Computed values

Task: estimate the r2SCAN+rVV10 result for the band of the antisymmetric N-C stretch of CH3 bonded to N (mixed with the rock of CH3 bonded to N; 3 modes per cell) at the reacting site after the step Zr-O-H* + Hf(NMe2)4 → Zr-O-Hf(NMe2)3* + HNMe2 (earlier: ZrCl4 binds at O-H and loses Cl as HCl, then H2O replaces the grafted group's Cl with OH, releasing HCl (three times)) on OH-terminated α-cristobalite SiO₂(101) with 4.9 single Si-OH groups per nm² (1.6 nm² cell) (remark: the product may have lower forms).
Answer: average length of the stretching bonds 1.453 Å, Cartesian IFC between the bonded atoms in the bond direction 20.0 eV/Å² and share of the assigned vibration in the band 67 %